Simulation summary

* Zn4SnSi3P8 [C2, No. 5]: M06-SX (remark: doubtful: it includes the strain energy of another functional's geometry) excess enthalpy over a mechanical mixture of I-42d ZnSnP2 and I-42d ZnSiP2 12.61 meV atom⁻¹